## Ba3Zr2Se7 (I4/mmm)
r2SCAN+rVV10 results
elastic shear modulus: 27.1 GPa
elastic modulus: 70.2 GPa
Poisson coefficient: 0.29
ρ: 5.27 g/cc
bulk modulus under hydrostatic loading: 56.6 GPa
A^U: 0.63